Simulation summary

[DFT-PBEsol] orthorhombic Ge1 O4 Ti1 (Cmmm, No. 65), vanadium dopant on a Ti site, substituted fraction x = 1/4 (remark: doubtful: it includes the strain energy of another functional's geometry): substitution energy E_sub = 2.22 eV
[DFT (LDA)] In3GaO6 (R3), Si substituting for Ga, 1 in 4: substitution energy E_sub = -1.33 eV
[DFT (LDA)] InSb3Te6 (R3m), As substituting for Te (site 2 of 6), 1 in 24 (remark: doubtful: it includes the strain energy of another functional's geometry): substitution energy E_sub = 0.49 eV
[DFT-PBEsol] tetragonal Co1 Si2 Ti1 Zr1 (I-4m2, No. 119), Mn_Zr defect, substituted fraction x = 1/5: substitution energy E_sub = 2.99 eV
[MACE-MPA-0 (machine-learned potential)] B20 CoSi (P213), Zn substituting for Co, 1 in 16: substitution energy E_sub = 2.61 eV
[DFT-r2SCAN] orthorhombic Ag1 Au3 Cs4 O4 (Fmm2, No. 42), Pb_Au defect (site 1 of 2), substituted fraction x = 1/9: substitution energy E_sub = 0.71 eV
[DFT-PBEsol] stannite-type Cu2ZnSnS4, Al_Sn defect, substituted fraction x = 1/4: substitution energy E_sub = -1.56 eV
[PET-OMat-S (machine-learned potential)] C15 ZrZn2, In_Zn defect, substituted fraction x = 1/16: substitution energy E_sub = 0.15 eV
[DFT (LDA)] Ta2W2Se5Te3 (P3m1), As substituting for Se (site 2 of 5), 1 in 15 (remark: doubtful: it includes the strain energy of another functional's geometry): substitution energy E_sub = 1.71 eV
[DFT-PBE] Li2AgSn (F-43m), Pd substituting for Ag, 1 in 8: substitution energy E_sub = -0.74 eV
[MACE-MPA-0 (machine-learned potential)] triclinic ordered Si0.75Ge0.25O2 (P1, No. 1), Al_Si defect (site 1 of 3), substituted fraction x = 1/6: substitution energy E_sub = 1.44 eV
[SevenNet-l3i5 (machine-learned potential)] orthorhombic O5 Ta2 (Cmmm, No. 65), F_O defect (site 1 of 3), substituted fraction x = 1/20: substitution energy E_sub = -0.55 eV
[DFT-PBE] monoclinic C5 Si3 Ta2 (Cm, No. 8), As_C defect (site 2 of 5), substituted fraction x = 1/15: substitution energy E_sub = 0.25 eV
[DFT-PBEsol] trigonal Al6 Cu2 Ru1 (P-3m1, No. 164), Pd_Cu defect, substituted fraction x = 1/8: substitution energy E_sub = -1.29 eV
[DFT-PBEsol] cubic C2 Cd1 Mg1 Sc6 (Fm-3m, No. 225), Ga_Mg defect, substituted fraction x = 1/4: substitution energy E_sub = -2.02 eV
[DFT-r2SCAN] rhombohedral In2 N4 Sc1 Y1 (R-3m, No. 166), O_N defect (next to 3 In and 3 Sc), substituted fraction x = 1/16 (remark: doubtful: it includes the strain energy of another functional's geometry): substitution energy E_sub = -1.65 eV
[DFT-r2SCAN] HfZr3N4 (P-6m2), B substituting for N (next to 3 Hf and 3 Zr), 1 in 16 (remark: doubtful): substitution energy E_sub = 3.17 eV
[DFT-r2SCAN] tetragonal In1 Te1 (I4/mcm, No. 140), Se_Te defect, 1-in-16 doping, with +1% equibiaxial strain parallel to (001): substitution energy E_sub = -0.32 eV
[DFT-PBE] Ga6As5Bi (Cm), Si substituting for Ga (site 2 of 6), 1 in 18 (remark: doubtful): substitution energy E_sub = 0.90 eV
[MACE-MPA-0+D3(BJ) (machine-learned potential)] MgSn2O3 (P21/m), Ga substituting for Mg, 1 in 4: substitution energy E_sub = 2.23 eV
[DFT (LDA)] trigonal Cd2 Hg1 S1 Te2 (P3m1, No. 156), As_Te defect (next to 1 Cd and 3 Hg), substituted fraction x = 1/8 (remark: doubtful: it includes the strain energy of another functional's geometry): substitution energy E_sub = 0.77 eV
[PET-OMat-S (machine-learned potential)] Al1 N1, As_N defect, substituted fraction x = 1/18: substitution energy E_sub = 5.25 eV
[DFT-PBE] SnGe7Si2 (Cm), As substituting for Ge (site 4 of 7), 1 in 21 (remark: doubtful: it includes the strain energy of another functional's geometry): substitution energy E_sub = 0.49 eV
[r2SCAN+rVV10] tetragonal ordered CsCl0.5Br0.5 (P4/mmm, No. 123), O_Cl defect, substituted fraction x = 1/8 (remark: doubtful: it includes the strain energy of another functional's geometry): substitution energy E_sub = 3.36 eV